Q: What does PET-MAD-S 1.6 (machine-learned potential) give for NbMo2Si6 [C222]?
A: The lowest zone-center optical phonon frequency (negative if imaginary) is 184.8 cm-1.

Q: What does DFT (LDA) give for AlTaC2 [#123]?
A: The DOS within ~0.2 eV of E_F is 0.220 states/eV per atom and the ⟨v_F⟩ is 5.120 10⁵ m/s.

Task: estimate the DFT-PBEsol result for Sn7Si5C2 [#160].
Answer: mean atomic volume 21.5 Å3/atom

Q: What does DFT-PBEsol give for CrTa4 [#166] (in the unit cell of V4Cr) (remark: without LO-TO splitting)?
A: The highest Γ-point phonon frequency is 345 cm-1.

Q: What does DFT (r2SCAN) give for PtNiSi4 [R-3m] (remark: without LO-TO splitting)?
A: The highest Γ-point phonon frequency is 378 cm-1.

Task: estimate the DFT (LDA) result for Au4Zn3Ca [#123].
Answer: theoretical band gap E_g 0.00 eV

Q: What does PET-MAD-S 1.6 (machine-learned potential) give for MgBeSi2P4 [#82]?
A: The lowest zone-center optical phonon frequency (negative if imaginary) is 152.0 cm-1, the average κ_L at 300 K is 37.83 W/(m·K), the in-plane (⊥ c) lattice thermal conductivity at 300 K is 38.65 W/(m·K), the lattice thermal conductivity κ_L along c at 300 K is 36.18 W/(m·K) and the directionally averaged lattice thermal conductivity at 300 K without isotope scattering is 38.85 W/(m·K).

Task: estimate the DFT (r2SCAN) result for Ga5InAs6 [#157].
Answer: m_e* 0.05 m_e